InGaZnO4 in the amorphous state, O atom (bonded to 2 Ga and 1 Zn; 2.67 Å from the defect) at an O vacancy holding one H (charge -1; as H on metal; the missing O was bonded to 1 Ga and 2 Zn; nearest metals Zn at 1.9 Å, Ga at 2.0 Å, Zn at 2.1 Å, Ga at 2.6 Å and Zn at 2.9 Å) / LAK on r2SCAN geometries (remark: such values missed their lab check; a learned potential made the glass; metals trap two of the electrons, and in HSE06 such forms are almost never as stable as charge +1; includes a lasting rearrangement of the glass) / ¹⁷O quadrupole coupling constant (C_Q): 4.08 MHz